We ran r2SCAN+rVV10 on a loss peak (mostly the antisymmetric N-H stretch of weakly hydrogen-bonded NH2 bonded to Hf and Si) in the infrared difference spectrum (after less before, reacting groups only, field normal to the surface, 20 cm-1 line width) of the step N-HfCl(NH2)2* + NH3 → N-Hf(NH2)3* + HCl (earlier: HfCl4 binds at N-H and loses Cl as HCl, then NH3 replaces the grafted group's Cl with NH2, releasing HCl (twice)) on (0001) face of beta-Si₃N₄ carrying 6.0 NH₂ sites and 6.0 NH sites per nm² (supercell cross-section 1.5 nm²) (remark: not checked against measurements; the product may have lower forms) and found that its IR intensity loss per cell (equivalent single line of the same peak height) is 11 km/mol. We ran r2SCAN+rVV10 on a loss peak (mostly the antisymmetric deformation of CH3 bonded to three Mo) in the infrared difference spectrum (after less before, reacting groups only, field normal to the surface, 20 cm-1 line width) of the step Me* + H* → CH4 (earlier: CH4 dissociates at a bond to H) on bare molybdenum (110) substrate (supercell cross-section 1.1 nm²) (remark: not checked against measurements; the product may have lower forms) and found that its IR intensity loss per cell (equivalent single line of the same peak height) is 2.3 km/mol. We ran r2SCAN+rVV10 on a loss peak (mostly the O-H stretch of OH bonded to two Zn) in the infrared difference spectrum (after less before, reacting groups only, field normal to the surface, 20 cm-1 line width) of the step O-H* + HfCl4 → O-HfCl3* + HCl on amorphous InGaZnO₄ with 6.9 OH/nm² (supercell cross-section 1.2 nm²) (remark: not checked against measurements; one small patch, and a learned potential made the glass; the product may have lower forms) and found that its IR intensity loss per cell (equivalent single line of the same peak height) is 2.8 km/mol. When a loss peak (mostly the rock of CH3 bonded to O) in the infrared difference spectrum (after less before, reacting groups only, field normal to the surface, 20 cm-1 line width) of the step O-H* + O-Hf(OMe)3* → (O)2Hf(OMe)2* + MeOH (earlier: Hf(OMe)4 monomer binds at O-H and loses OMe as MeOH) on amorphous SiO₂ with 4.1 OH/nm² (supercell cross-section 1.5 nm²) is calculated with r2SCAN+rVV10 (remark: not checked against measurements; one small patch, and a learned potential made the glass; the product may have lower forms), the IR intensity loss per cell (equivalent single line of the same peak height) is 150 km/mol. When a loss peak (mostly the Si-H stretch of SiH bonded to three Si) in the infrared difference spectrum (after less before, reacting groups only, field normal to the surface, 20 cm-1 line width) of the step SiHCl3(g) → SiHCl2* + Cl* (at two bonded surface atoms (bare Ge and bare Ge)) on otherwise H-terminated Si(110) (supercell cross-section 1.3 nm²) is calculated with r2SCAN+rVV10 (remark: not checked against measurements; the product may have lower forms), the IR intensity loss per cell (equivalent single line of the same peak height) is 15 km/mol.